First-principles data

Calculations on the reaction SiH4(g) → SiH3* + H* (dissociative adsorption; SiH3 goes to the N atom and H to the Al atom) at two bonded surface atoms (bare Al and bare N) on clean AlN (11-20) (A = 1.07 nm² per surface cell) with r2SCAN+rVV10 yield a transition-state Bader charge of the reacting N atom of -2.46 e, a transition-state Bader charge of the reacting Al atom of 2.43 e, a transition-state Bader charge of the reacting Si atom of 2.86 e and a transition-state Bader charge of the reacting H atom of -0.71 e.

With r2SCAN+rVV10, we obtain for the reaction [C4H12NSi]* + Ru(tmm)(CO)3 → [C4H12NSi]Ru(tmm)(CO)2* + CO (Ru(tmm)(CO)3 = tricarbonyl(trimethylenemethane)ruthenium) at a full inhibitor layer of bis(dimethylamino)dimethylsilane (bound by SiMe2(NMe2)2 + H* → SiC4H12N* + C2H7N; 1.4 per nm²), less one molecule per cell, on Cu2O(100) slab with 5.6 bridge-bonded OH per nm² (native Cu oxide model) (A = 1.43 nm² per cell) (remark: an unconfirmed saddle) a transition-state Bader charge of the reacting N atom of -1.44 e, a transition-state Bader charge of the reacting Ru atom of 0.87 e and a transition-state Bader charge of the reacting C atom of 1.11 e.

Calculations on the reaction N-H* + Mo(MeCp)(CO)2(NO) → N-Mo(CO)2(NO)* + MeCpH (Mo(MeCp)(CO)2(NO) = dicarbonyl(methylcyclopentadienyl)(nitrosyl)molybdenum) at a full inhibitor layer of acetylacetone (enol) (bound by Hacac + NH2* → C5H7O2* + NH3; 3.4 per nm²), less one molecule per cell, on NH2/NH-terminated amorphous Si3N4 (4.3 NH2/nm², 4.3 NH/nm²) (A = 1.16 nm² per cell) with r2SCAN+rVV10 (remark: an unconfirmed saddle; one patch of a glass that a learned potential made; the slab has a lower form) yield a transition-state Bader charge of the reacting N atom of -1.63 e, a transition-state Bader charge of the reacting H atom of 0.34 e, a transition-state Bader charge of the reacting Mo atom of 1.73 e and a transition-state Bader charge of the reacting C atom of -0.18 e.

With r2SCAN+rVV10, we obtain for the reaction NH3(g) → NH2* + H* (dissociative adsorption) at two neighbouring top atoms (bare Si and bare Si) on otherwise H-covered (0001) surface of 4H-SiC (A = 0.98 nm² per surface cell) a transition-state Bader charge of the reacting N atom of -1.40 e and a transition-state Bader charge of the reacting H atom of 0.27 e.

Calculations on the reaction [C4H12NSi]* + Ru(tmm)(CO)3 → [C4H12NSi]Ru(tmm)(CO)2* + CO (Ru(tmm)(CO)3 = tricarbonyl(trimethylenemethane)ruthenium) at a full inhibitor layer of bis(dimethylamino)dimethylsilane (bound by SiMe2(NMe2)2 + H* → SiC4H12N* + C2H7N; 1.8 per nm²) on amorphous Al2O3 with 7.2 OH/nm² (A = 1.11 nm² per cell) with r2SCAN+rVV10 (remark: an unconfirmed saddle; one patch of a glass that a learned potential made; the slab has a lower form) yield a transition-state Bader charge of the reacting N atom of -1.48 e, a transition-state Bader charge of the reacting Ru atom of 0.86 e and a transition-state Bader charge of the reacting C atom of 1.11 e.

With r2SCAN+rVV10, we obtain for the reaction O-H* + MoCl5 → O-MoCl4* + HCl at a full inhibitor layer of (dimethylamino)trimethylsilane (bound by SiMe3(NMe2) + H* → SiC3H9* + C2H7N; 2.5 per nm²), less one molecule per cell, on amorphous Si2N2O with surface coverages of 1.7 nm⁻² for NH2, 3.4 nm⁻² for OH and 3.4 nm⁻² for NH (A = 1.18 nm² per cell) (remark: an unconfirmed saddle; one patch of a glass that a learned potential made; the slab has a lower form) a transition-state Bader charge of the reacting N atom of -2.09 e, a transition-state Bader charge of the reacting O atom of -1.43 e, a transition-state Bader charge of the reacting H atom of 0.61 e, a transition-state Bader charge of the reacting Mo atom of 2.13 e and a transition-state Bader charge of the reacting Cl atom of -0.65 e.

With r2SCAN+rVV10, we obtain for the reaction N2H4 → NHNH2* + H* (dissociative adsorption) on Rh(111) surface, no adsorbates or surface termination groups (A = 0.99 nm² per surface cell) (remark: r2SCAN+rVV10's magnetism here may be an artefact) a transition-state Bader charge of the reacting N atom of -0.65 e and a transition-state Bader charge of the reacting H atom of 0.14 e.

Calculations on the reaction [C4H12NSi]* + Mo(CO)6 → [C4H12NSi]Mo(CO)5* + CO at a full inhibitor layer of bis(dimethylamino)dimethylsilane (bound by SiMe2(NMe2)2 + H* → SiC4H12N* + C2H7N; 2.1 per nm²), less one molecule per cell, on amorphous SiO2 with 4.1 OH/nm² (A = 1.45 nm² per cell) with r2SCAN+rVV10 (remark: an unconfirmed saddle; one patch of a glass that a learned potential made; the reference layer relaxed to a lower form; the slab has a lower form) yield a transition-state Bader charge of the reacting N atom of -1.49 e, a transition-state Bader charge of the reacting Mo atom of 1.42 e and a transition-state Bader charge of the reacting C atom of 1.13 e.

Calculations on the reaction [C6H4N3]* + Ru(tmm)(CO)3 → [C6H4N3]Ru(tmm)(CO)2* + CO (Ru(tmm)(CO)3 = tricarbonyl(trimethylenemethane)ruthenium) at a full inhibitor layer of benzotriazole (bound by benzotriazole → C6H4N3* + ½ H2; 4.7 per nm²), less one molecule per cell, on bare (111) face of copper (A = 1.48 nm² per cell) with r2SCAN+rVV10 yield a transition-state Bader charge of the reacting N atom of -0.72 e, a transition-state Bader charge of the reacting Ru atom of 0.95 e and a transition-state Bader charge of the reacting C atom of 0.97 e.

With r2SCAN+rVV10, we obtain for the reaction [C6H5N]H* + HfCp2Me2 → [C6H5N]Hf(C5H5)2Me* + CH4 (HfCp2Me2 = bis(cyclopentadienyl)dimethylhafnium) at a full inhibitor layer of aniline (bound by aniline → C6H6N* + ½ H2; 2.0 per nm²) on bare W(110) (1.48 nm² cell) a transition-state Bader charge of the reacting N atom of -1.31 e, a transition-state Bader charge of the reacting H atom of 0.34 e, a transition-state Bader charge of the reacting Hf atom of 2.20 e and a transition-state Bader charge of the reacting C atom of -0.38 e.